formula	symmetry	system	theory	remark	result
PdPtLa2	-	(11-20)-oriented slab, slab thickness ca. 8 Å, Miller indices {110} in the underlying cubic lattice, Gd substitution at the outermost La positions	HSEsol	-	calculated band-gap energy 0.00 eV
Sn5Ge7	P-4m2, #115	substitutional phosphorus impurity at the germanium site (site 4 of 4), 1/14 substitution	PBEsol	-	N(E) within ~0.4 eV of E_F 0.202 states/eV per atom
Tl2PtCl6 (thallous chloroplatinate)	Fm-3m, #225	(111) surface plane, 11.2 Å slab	PBEsol	-	electron affinity χ 5.07 eV
Sn2FeMgO6	R3, #146	neutral tin self-interstitial, 40-atom host supercell	r2SCAN+rVV10	-	N(E) within ~0.4 eV of E_F 0.106 states/eV per atom; spin polarization near E_F -95.26 %; net magnetic moment of the simulation cell (spin only) 16 μ_B; largest on-site spin moment 3.506 μ_B
MgCd2Hf3N6	P31m	-	SevenNet-l3i5 (machine-learned potential)	-	ΔH_f -1.03 eV atom⁻¹
CuZr6As2 (10-10) surface	P-62m, #189	19.2 Å slab	LDA	doubtful: it includes the strain energy of another functional's geometry	surface energy γ 1.86 J/m^2
La3PSe2	P-3m1	neutral N interstitial, 24-atom cell	vdW-DF2	-	N(E) within ~0.4 eV of E_F 0.447 states/eV per atom
Y2SrF8	P4/mmm, #123	neutral yttrium self-interstitial, 33-atom host supercell	PBEsol	-	largest host-atom relaxation distance 0.344 Å